Calculated properties

bare TiN(100), reaction Zr(NEtMe)4 → Zr(NEtMe)3* + NEtMe* (dissociative adsorption), 1.16 nm² cell
functional: r2SCAN+rVV10
ZPE(adsorbed state before reaction) − ZPE(separated reactants): 0.02 eV
ZPE(product) − ZPE(separated reactants): -0.01 eV

Si(111) surface with each topmost Si atom bonded to one H atom, etch step (*Si)GeHCl2 + H(g) → *Si• + GeH2Cl2(g) (H• breaking the last Ge-Si back bond, from the Ge side), in-plane cell area of 1.15 nm²
functional: r2SCAN+rVV10
ΔE<sub>ZPE</sub> of adsorption into the pre-reaction state: 0.02 eV
zero-point contribution to ΔE<sub>rxn</sub> from separated reactants to separated products: 0.19 eV

(101) surface of α-cristobalite SiO<sub>2</sub> with 4.9 Q³ silanols per nm², reaction O-Al(NMe2)2* + H2O → O-Al(NMe2)(OH)* + HNMe2 (co-reactant's ligand exchange; following O-H* + Al(NMe2)3 → O-Al(NMe2)2* + HNMe2; the grafted Al is bonded to one O and one OH of the surface), simulation cell of area 1.63 nm²
functional: r2SCAN+rVV10
remark: includes a rearrangement of the surface
change in zero-point energy upon adsorption, before any reaction: 0.09 eV

(0001)-oriented 4H-SiC in which every outermost silicon atom carries one hydrogen atom, etch step (*C)3Si• + IF5(g) → (*C)3SiF + IF4(g) (the dangling bond taking F from IF5), in-plane cell area of 0.98 nm²
functional: r2SCAN+rVV10
remark: on the hexagonally stacked one of this polytype's two terraces
ΔE<sub>ZPE</sub> of adsorption into the pre-reaction state: 0 eV
zero-point contribution to ΔE<sub>rxn</sub> from separated reactants to separated products: -0.02 eV

Ge(100)-(2×1), with one Br on each dimer atom, etch step (*Ge)2GeBr2 + H2O(g) → (*Ge)GeBr2(OH) + *GeH (H2O breaking the Ge-Ge back bond; once the site has reacted with 1 Br2), 1.28 nm² cell
functional: r2SCAN+rVV10
remark: includes the strain of a crowded layer; one ligand starts as a bridge to another atom
ΔE<sub>ZPE</sub> of adsorption into the pre-reaction state: 0.07 eV

pristine GaAs(110) surface, reaction InMe3 → InMe2* + Me* (dissociative adsorption), surface supercell of 1.35 nm²
functional: r2SCAN+rVV10
ZPE(adsorbed state before reaction) − ZPE(separated reactants): 0.04 eV
ZPE(product) − ZPE(separated reactants): 0.07 eV

β-Si3N4(0001) with 6.0 NH2 and 6.0 NH per nm², etch step (*N)2(*NH)SiF + HCl(g) → (*N)(*NH)SiClF + *NH (HCl breaking the Si-N back bond (to *N)), 1.50 nm² cell
functional: r2SCAN+rVV10
remark: a proton is already shared or passed in the adsorbed state
ZPE correction to E<sub>ads</sub> before reaction: 0.16 eV